Computed values

| crystal | space group | system | method | remark | defect formation energy [eV] |
|---|---|---|---|---|---|
| tetragonal Hf<sub>2</sub>TiTaN | P4/mmm, No. 123 | neutral Ta vacancy, 40-atom host supercell, chemical potentials taken from the elemental phases | DFT-r2SCAN | - | 1.87 |
| La2Au4GaSi3 | P-4m2 | neutral La-on-Au antisite (site 1 of 3), 30-atom cell, from the pure elements | r²SCAN+rVV10+SOC | doubtful: it includes the strain energy of another functional's geometry | 1.51 |